Calculated properties

PtCo3Fe2 in Cmmm, orthorhombic, uniaxial strain ε = -2% along [001] by PBEsol → lattice constant a 4.136 Å, lattice constant b 12.26 Å, lattice constant c 2.750 Å, density 11.52 g/cm³, mean distance to the nearest neighbour 2.407 Å, shortest distance from Pt to its first shell of neighbours 2.483 Å
Ge2SbGaTe5 in P3m1, trigonal, (0001)-plane biaxial strain: -3% by rev-vdW-DF2 → lattice constant a 4.069 Å, lattice constant c 17.29 Å, density 6.528 g/cm³, mean distance to the nearest neighbour 2.895 Å, shortest distance from Ga to its first shell of neighbours 2.742 Å, longest distance from Ga to its first shell of neighbours 3.076 Å
SnSSe, sheet by r²SCAN+D3(BJ) (remark: doubtful) → ionization energy 6.36 eV
Ti2CaBaO6 in P4mm, tetragonal, uniaxial strain ε = +1% along [110] by rigid-ion Morse (force field) → volume 12.2 Å³ per atom